DFT results

With r²SCAN, we obtain for MgZnO2 (Pmc21) with 6.25% of the Mg sites occupied by Nb (1.3×10²¹ cm⁻³) (ordered alloy, periodic array of neutral dopants, at the undoped r2SCAN lattice, no spin-orbit coupling) (remark: not checked against measurements) a mean energy of the second-lowest majority-spin Nb d level in the conduction band above the valence band edge of 5.18 eV, a second-lowest majority-spin Nb d resonant band minimum in the conduction band relative to the VBM of 4.94 eV, an upper edge of the second-lowest majority-spin Nb d resonance in the conduction band relative to the VBM of 5.85 eV, a filling of the second-lowest majority-channel Nb d resonance in the conduction band of 0.0 % and a share on Nb of the second-lowest majority-spin Nb d level in the conduction band of 57 %.